First-principles data

Compound  Space group  Case  Method  Remark  Effective mass of electrons [m_0]  measured
Ga2AlN2P  #44  -  r2SCAN meta-GGA  -  0.18  -
Cu2GeSSe2  Cmc21  -  r2SCAN+rVV10  -  0.07  -
InRhBr6  #5  -  vdW-DF-cx  doubtful  1.87  -
KAg3ZrS4  #215  -  r2SCAN meta-GGA  -  0.34  -
YLuCl2F4  #139  -  r2SCAN meta-GGA  -  1.05  -
MgCd2Cl6  C2/m  -  r2SCAN+D3(BJ)  -  0.43  -
AlGaGe2Se2  P2/m  -  r2SCAN+D3(BJ)  doubtful  0.16  -
Hf3Zr2S2Se8  #8  nanosheet, 1-layer-thick film  rVV10  doubtful  0.37  -
Sr8Te3SeH8  C2/m  -  r2SCAN meta-GGA  -  0.43  -
BaSbAsO6  #149  -  r2SCAN+rVV10  -  0.44  -
Al2BP2As  #119  -  r2SCAN+D4+SOC  -  0.34  -
Co4P4Te3Se  #7  -  DFT (PBEsol)  doubtful: the gap is so narrow that the bands may be inverted  1.45  -
AlGa3Si2O10  #8  -  r2SCAN meta-GGA  -  0.39  -
ZrO2  Pbcn  -  SCAN  -  1.46  -
YNbO4  I41/amd  -  DFT (PBEsol)  -  0.99  -
Rb2NiH4  #139  -  DFT (PBEsol)  -  0.75  -
SiSe  #36  -  HSE06+D3  doubtful  0.31  -
LuScS2Br2  #25  nanosheet, 1-layer-thick film  r2SCAN+D3(BJ)  -  1.00  -
Sr6TeS4Se  #12  -  DFT (PBEsol)  doubtful  0.40  -
YAuO2  #166  -  r2SCAN meta-GGA  -  0.42  -
Zn4SiGe3O12  #146  -  r2SCAN meta-GGA  -  0.28  -
CdMg5O6  Cm  -  r2SCAN meta-GGA  -  0.36  -
Cu2HfSe2S  #11  -  optB88-vdW  -  0.50  -
CaMg2CdTe2Se2  #139  -  r2SCAN meta-GGA  -  0.25  -
Rb5CuBiSb  #160  -  TASK  -  0.27  -
Ga2Al2S2TeSe3  #1  -  r2SCAN meta-GGA  -  0.29  -
Cs2Li2CdHgSe4  #21  -  DFT-LDA  -  0.16  -
SnGe4STe4  #8  -  DFT (PBEsol)  -  0.12  -
CaTl2Br4  C2/m  -  HISS  -  0.55  -
HfZr2TiS4O4  #5  -  SCAN  doubtful  0.63  -
Bi2Sb4Se9  #2  -  r2SCAN+D3(BJ)  -  0.14  -
SiO2  P212121  -  DFT (PBEsol)  -  0.54  SiO2 (amorphous): electron mass 0.5 m_e (film, tunnelling effective mass, thermally grown thin oxide, Fowler-Nordheim tunnelling)